DFT results

r²SCAN predicts that NaCl-type lutetium bismuthide has a ρ of 10.69 g/cm3, a cohesive energy of 4.22 eV atom⁻¹ and a DOS at the Fermi level of 0.111 per eV per atom.

GGA-PBE predicts that BeMnF$_{4}$ (Cmcm, #63) has a ρ of 3.06 g/cm3, a ΔE vs. competing phases of 27 meV/atom and a cohesive energy of 4.81 eV atom⁻¹.

r²SCAN gives Ga5Al4As5Te6 (C2) a ρ of 4.89 g/cm3, a ΔE vs. competing phases of 23 meV/atom and a cohesive energy of 3.31 eV atom⁻¹.

When Ga2S3 (Cc) is measured, the density is 3.65 g/cm³ (298 K). r2SCAN+rVV10 predicts that alpha′-gallium(III) sulfide (Cc, #9) has a ρ of 3.65 g/cm3 and a ΔE vs. competing phases of -35 meV/atom.

r2SCAN+U predicts that Fe$_{2}$OCl$_{4}$ (C2/m, #12) has a ρ of 2.54 g/cm3.

r2SCAN+rVV10 gives RbAuSe (Cmme) a ρ of 6.59 g/cm3 and a cohesive energy of 3.17 eV atom⁻¹.

r²SCAN predicts that Cu$_{3}$Ge$_{4}$TcO$_{12}$ (R$\bar{3}$, #148) has a ρ of 6.60 g/cm3 and a cohesive energy of 4.69 eV atom⁻¹.

r²SCAN gives Ba$_{2}$InOsO$_{6}$ (Fm$\bar{3}$m, #225) a ρ of 8.03 g/cm3, a ΔE vs. competing phases of -62 meV/atom and a cohesive energy of 5.39 eV atom⁻¹.

r2SCAN+U gives Sr$_{3}$Bi$_{2}$Fe$_{2}$O$_{9}$ (Aem2, #39) a ρ of 6.22 g/cm3 and a ΔE vs. competing phases of 17 meV/atom.

r2SCAN+U predicts that Mn2NF (I-42d) has a ρ of 4.13 g/cm3.

GGA-PBE gives TiV$_{2}$Mo (Fm$\bar{3}$m, #225) a ρ of 6.91 g/cm3, a cohesive energy of 5.60 eV atom⁻¹ and a DOS at the Fermi level of 1.91 per eV per atom.

r2SCAN+U predicts that FeClF$_{2}$ (P4/mmm, #123) has a ρ of 3.05 g/cm3.

r²SCAN gives Sr$_{49}$Zn$_{26}$ (P2/m, #10) (non-spin-polarized) a ρ of 3.25 g/cm3, a cohesive energy of 1.81 eV atom⁻¹ and a DOS at the Fermi level of 1.11 per eV per atom.

r²SCAN predicts that BaSrMn3As4 (Amm2) has a ρ of 5.41 g/cm3, a ΔE vs. competing phases of -6 meV/atom and a cohesive energy of 3.75 eV atom⁻¹.

r²SCAN predicts that LiBePO$_{4}$ (lithium beryllium phosphate) (Pc, #7) has a ρ of 2.69 g/cm3 and a cohesive energy of 5.57 eV atom⁻¹.

r²SCAN gives Pb$_{2}$ThO$_{4}$ (I4/mmm, #139) a ρ of 9.16 g/cm3, a ΔE vs. competing phases of 33 meV/atom and a cohesive energy of 5.75 eV atom⁻¹.

GGA-PBE predicts that WIrB6 (R3m) has a ρ of 9.72 g/cm3, a ΔE vs. competing phases of 198 meV/atom, a cohesive energy of 6.66 eV atom⁻¹ and a DOS at the Fermi level of 0.26 per eV per atom.

r2SCAN+rVV10 gives CsKCd$_{2}$Cl$_{6}$ (Fm$\bar{3}$m, #225) a ρ of 3.62 g/cm3, a ΔE vs. competing phases of 34 meV/atom and a cohesive energy of 3.03 eV atom⁻¹.

GGA-PBE predicts that Li$_{3}$Ce$_{2}$Hg$_{9}$ (P$\bar{4}$m2, #115) has a ρ of 10.94 g/cm3, a ΔE vs. competing phases of 39 meV/atom, a cohesive energy of 1.40 eV atom⁻¹ and a DOS at the Fermi level of 1.09 per eV per atom.

r²SCAN predicts that Lu3Rh9Sn3Si2 (P-62m) has a ρ of 11.02 g/cm3, a ΔE vs. competing phases of -36 meV/atom, a cohesive energy of 5.71 eV atom⁻¹ and a DOS at the Fermi level of 0.19 per eV per atom.

r²SCAN predicts that UNCl (uranium nitride chloride) (P4/nmm, #129) has a ρ of 8.77 g/cm3, a ΔE vs. competing phases of -74 meV/atom and a cohesive energy of 5.88 eV atom⁻¹.

r²SCAN predicts that WOs (Pm-3m) (no spin) has a ρ of 20.50 g/cm3, a cohesive energy of 7.60 eV atom⁻¹ and a DOS at the Fermi level of 1.34 per eV per atom.

r2SCAN+rVV10 gives LuCuOTe (P4/nmm, #129) a ρ of 8.98 g/cm3, a ΔE vs. competing phases of 58 meV/atom and a cohesive energy of 5.49 eV atom⁻¹.

DFT-LDA predicts that Mo$_{3}$Fe$_{9}$Ga$_{4}$Al$_{2}$ (Pmmn, #59) has a ρ of 8.99 g/cm3 and a DOS at the Fermi level of 0.23 per eV per atom.

r²SCAN gives Mn$_{2}$BiSb (P$\bar{3}$m1, #164) a ρ of 8.01 g/cm3, a ΔE vs. competing phases of 5 meV/atom, a cohesive energy of 2.96 eV atom⁻¹ and a DOS at the Fermi level of 0.40 per eV per atom.

r²SCAN predicts that V$_{2}$OsBe$_{3}$ (P6$_{3}$/mmc, #194) has a ρ of 7.98 g/cm3, a ΔE vs. competing phases of 225 meV/atom, a cohesive energy of 5.04 eV atom⁻¹ and a DOS at the Fermi level of 0.72 per eV per atom.

GGA-PBE predicts that Ni$_{2}$VGa (Fm$\bar{3}$m, #225) has a ρ of 8.09 g/cm3, a ΔE vs. competing phases of 22 meV/atom, a cohesive energy of 4.67 eV atom⁻¹ and a DOS at the Fermi level of 0.86 per eV per atom.

In experiments on PbV2O6 (Pnma), the density is 5.88 g/cm³. r2SCAN+rVV10 predicts that PbV$_{2}$O$_{6}$ (lead metavanadate) (C2/m, #12) has a ρ of 5.16 g/cm3, a ΔE vs. competing phases of 33 meV/atom and a cohesive energy of 5.65 eV atom⁻¹.

r2SCAN+rVV10 predicts that ZrNCl (zirconium nitride chloride) (R$\bar{3}$m, #166) has a ρ of 4.50 g/cm3, a ΔE vs. competing phases of -194 meV/atom and a cohesive energy of 6.22 eV atom⁻¹.

GGA-PBE predicts that Li$_{4}$Rh$_{2}$PbAs (I$\bar{4}$2d, #122) has a ρ of 7.21 g/cm3, a ΔE vs. competing phases of 35 meV/atom, a cohesive energy of 3.41 eV atom⁻¹ and a DOS at the Fermi level of 0.44 per eV per atom.

r²SCAN predicts that UW$_{3}$B$_{6}$ (P$\bar{6}$m2, #187) has a ρ of 13.74 g/cm3, a cohesive energy of 6.96 eV atom⁻¹ and a DOS at the Fermi level of 0.549 per eV per atom.

GGA-PBE gives GaSCl (Pca2$_{1}$, #29) a ρ of 2.61 g/cm3, a ΔE vs. competing phases of 4 meV/atom and a cohesive energy of 3.28 eV atom⁻¹.